First-principles data

[PET-MAD (a learned potential)] O/Rh(1 ML)/Au(111): oxygen adsorption energy (θ = 1/4 ML) = -4.08 eV, differential E_ad of O (θ from 1/4 to 1/2 ML) = -3.43 eV, differential O adsorption energy from 1/2 to 1 ML = -2.63 eV, wavenumber of the perpendicular mode of adsorbed O at 1/4 ML = 389 1/cm